First-principles data

Task: estimate the GGA-PBEsol result for AlCrF6 [R-3, rhombohedral].
Answer: lowest optical-branch frequency at the BZ center (negative for an imaginary mode) 126.9 1/cm

Task: estimate the r²SCAN result for 21H-CSi [P3m1, trigonal].
Answer: lowest optical-branch frequency at the BZ center (negative for an imaginary mode) 46.08 1/cm, ⟨ε∞⟩ 6.597, zero-frequency electronic refractive index (directional average) 2.568 and birefringence Δn (ne − no) 0.034
When CSi (phase not stated) is measured, the electronic permittivity is 6.7 (approximate), the refractive index is 2.64 (at 632 nm) and the size of the birefringence is 0.043 (single crystal, at 589 nm).

Q: What does GGA-PBEsol give for C8H28F10N4O2Ti2 [P21/c, monoclinic] (remark: not the ground state)?
A: The lowest optical-branch frequency at the BZ center (negative for an imaginary mode) is 45.01 1/cm.

Q: What does SevenNet-l3i5 (machine-learned potential) give for IrNbTa [Fmmm, orthorhombic]?
A: The lowest optical-branch frequency at the BZ center (negative for an imaginary mode) is 57.47 1/cm.

Task: estimate the vdW-DF2 result for CSe2 [Pa-3, cubic] (pressure: 6 GPa).
Answer: lowest optical-branch frequency at the BZ center (negative for an imaginary mode) 40.10 1/cm

Task: estimate the DFT-LDA result for CoFeMnNi [I-4m2, tetragonal].
Answer: lowest optical-branch frequency at the BZ center (negative for an imaginary mode) 208.1 1/cm

Task: estimate the GGA-PBEsol result for AlBi2GaN5Sc [Cm, monoclinic].
Answer: lowest optical-branch frequency at the BZ center (negative for an imaginary mode) 48.19 1/cm

Task: estimate the PET-OMat-S (machine-learned potential) result for Sc4Sb3Se [Pmm2].
Answer: lowest optical-branch frequency at the BZ center (negative for an imaginary mode) 67.17 1/cm

Q: What does r²SCAN give for Co2Fe9Ni [P4/mmm, tetragonal]?
A: The lowest optical-branch frequency at the BZ center (negative for an imaginary mode) is 148.1 1/cm.

Task: estimate the GGA-PBEsol result for MnPtFe4 [Cmmm].
Answer: lowest optical-branch frequency at the BZ center (negative for an imaginary mode) 86.64 1/cm

Q: What does r²SCAN give for CuLaP [P63/mmc, hexagonal]?
A: The lowest optical-branch frequency at the BZ center (negative for an imaginary mode) is 103.0 1/cm.

Task: estimate the GGA-PBEsol result for HfTaAl [P63/mmc].
Answer: lowest optical-branch frequency at the BZ center (negative for an imaginary mode) 76.48 1/cm